DFT results

rev-vdW-DF2 gives the reaction cyclo[C(CH2)CHCHCHCH]* → cyclo[C(CH)CHCHCHCH]* + H* on Ir(211) (remark: this method missed its lab check) an energy barrier for the surface reaction from the adsorbed initial state of 0.82 eV and a transition-state energy relative to the gas-phase reactant of -3.23 eV.
r²SCAN gives Si substituting for Co at the Σ5 (310)[001] symmetric tilt grain boundary in fluorite CoSi2 (most stable site, one antisite atom per 0.89 nm²) a nearest-neighbour Si-Co distance of the antisite atom of 2.35 Å, a minimum Si-Si interatomic distance measured from the antisite atom of 2.39 Å, a QTAIM charge of the Si antisite atom of 0.23 e and a V$_{Voronoi}$ of the Si antisite atom of 13.4 Å3.
ωB97M-V/SMD//B3LYP-D4 predicts that the first transition state in the aqueous cleavage of the Ga-O bond of Ga(OH)2(H2O)-OSn(OH)3 (a cluster model of an oxide of In, Ga, Zn or Sn, such as IGZO or ITO) by H3PO4 (3 further explicit waters, etchant at 1 mol/L, a path on which the metal first binds the new group; at this point: Ga-O forms and H transfer) has a Ga(central)–O(leaving) Wiberg index of 0.51, an IAO-derived charge of the gallium center of 1.37 e, a leaving O atom charge (IAO) of -0.83 e and a Wiberg bond index (WBI) for the incipient Ga–O bond of 0.15.
B3LYP-D4/C-PCM predicts that the aqueous cleavage of the Si-H bond of Si(SiH3)(CH3)(OH)-H (a cluster model of silicon with carbon) by HF (3 further explicit waters, etchant at 1 mol/L, associative path) (remark: this method missed its lab check) has a free energy difference at 25 °C between the two points that fix the ωB97M-V barrier (upper minus lower) of 82.8 kJ mol⁻¹.
ωB97M-V//ωB97X-D3(BJ) gives the gas-phase oxidative addition Rh(acac) + HCl → RhH(acac)Cl (acac: acetylacetonate) (remark: this method missed its lab check on activation energies; a ground state's spin is unsure) a 298 K activation enthalpy for the triplet channel measured from the separated-reactant asymptote of -32.9 kJ mol⁻¹.
r2SCAN+rVV10 predicts that AlMe2(OiPr) adsorbed on bare NiAl(110) (undissociated, 1.08 molecules/nm²) has a q$_{ads}$ (Bader, net) of -0.20 e and a change in surface work function due to the adsorbate of -0.44 eV.
PBE0-D3(BJ)//ωB97X-D3(BJ) gives the gas-phase dissociation Ru(allyl)(CO)3 → Ru(CO)3 + allyl (remark: not checked against measurements) a BDE at 0 K of 2.58 eV.
a collision-limit estimate on ωB97M-V//PBE0-D3(BJ) predicts that the gas-phase reaction SiH4 → SiH3 + H (remark: not checked against measurements) has an upper-limit estimate of log10(k$_∞$ / s⁻¹) at T = 200 °C of -25.4, an upper-limit estimate of log10(k$_∞$ / s⁻¹) at T = 300 °C of -17.9 and an upper-limit estimate of log10(k$_∞$ / s⁻¹) at T = 400 °C of -12.7.
r2SCAN + Landauer transport gives the fcc Cu(111) / fcc Rh(111) junction (listed from the bottom up, matched at 13:12 surface cells, strained by up to 1.1%, each crystal's close-packed rows turned from the last one's by 16°) (remark: this method missed its lab check; an idealized interface; it has moments that may be an artifact) a RA product of 0.422 fΩ m², a R̄ (incident from bottom Cu) of 17.9 %, a 1 − T̄ for electrons incident from the upper Rh (T̄ = mean transmission probability) of 59.4 % and a Landauer conductance per unit cross-sectional area of 0.9139 ×10¹⁵ S/m².
HSE06 predicts that LaIrAs (lanthanum iridium arsenide) in I4$_1$md, No. 109 (at the r2SCAN equilibrium geometry) has a ballistic conductance per unit area across the (001) plane of 0.247 ×10¹⁵ S/m², a ballistic conductance per unit area across the (100) plane of 0.323 ×10¹⁵ S/m², a ballistic conductance per unit area across the (110) plane of 0.389 ×10¹⁵ S/m², a ballistic conductance per unit area across the (101) plane of 0.333 ×10¹⁵ S/m² and a ballistic conductance per unit area across the (111) plane of 0.390 ×10¹⁵ S/m².
PBEsol gives 3 Ir atoms clustered on an α-cristobalite SiO$_2$(101) surface having 4.9 single surface hydroxyls (one OH per Si) per nm² (most stable configuration found, no reaction with the surface) (remark: the same calculation in r2SCAN+rVV10 missed its lab check; rests on an intact structure that is metastable against reacting with the surface) an excess energy per atom relative to the bulk metal of 4.28 eV and a binding energy per atom relative to free atoms (positive = bound) of 4.09 eV.
r2SCAN+rVV10 predicts that the reaction O-H* + O-GaEt2* → (O)2GaEt* + C2H6 (later ligand exchange; following O-H* + GaEt3 → O-GaEt2* + C2H6; the grafted Ga is bonded to one O and one OH of the surface) on hydroxylated α-Al2O3(0001), with 15.3 bridging OH per nm² (1.37 nm² cell) has a ΔZPE‡ of -0.12 eV and a zero-point vibrational energy (ZPVE) correction to the reaction energy for forming the separated products of 0.00 eV.
rev-vdW-DF2 gives the bond-breaking step HCOOH* → CHOH* + oxygen adatom on ruthenium (0001) with a preadsorbed CO density of 5.9 nm⁻² (surface cell area 1.02 nm²) (remark: not checked against measurements; an adsorbed state may be short-lived) a reaction energy with each species adsorbed separately of -0.48 eV.
PBE0-D3(BJ)//ωB97X-D3(BJ) gives the gas-phase reaction Al(CH3CH(CH3)O)(CH3)2 + cyclo[OSiH2OSiH2OSiH2] → Al(OSiH2OSiH2OSiH2CH3)(CH3CH(CH3)O)(CH3) (second reactant: a molecular model of a siloxane ring of three Si; surface modeled: silica) (remark: not checked against measurements) an enthalpy barrier at 298 K with respect to the free reactants on the singlet potential energy surface of 17.9 kJ mol⁻¹.
r²SCAN gives an isolated Al adatom on tetragonal D0_22 Al$_3$Hf(112) with Al termination (surface atoms displaced to the lowest-energy structure found in the as-cut cell) (remark: not checked against measurements; uses lower magnetic states in which it wasn't relaxed) an effective formation energy (stoichiometric bulk reference, 300 °C) of 0.54 eV.
RPBE//rev-vdW-DF2 predicts that Al(CH$_3$)ClF* on Al-terminated Al$_3$Ti(110) (remark: the same calculation in rev-vdW-DF2 missed its lab check on binding energies) has a harmonic-oscillator adsorption free energy at 10 Pa, 200 °C of 0.27 eV, a harmonic-oscillator adsorption free energy at 10 Pa, 300 °C of 0.53 eV and a harmonic-oscillator adsorption free energy at 10 Pa, 400 °C of 0.80 eV.